At the r2SCAN level, rhombohedral MnCoAl2 (R-3m, No. 166) shows a K0 of 133 GPa.
According to r2SCAN, tetragonal CsCuCl2 (I4/mcm, No. 140) has a shear modulus of elasticity of 6 GPa and a Young's modulus E of 15 GPa.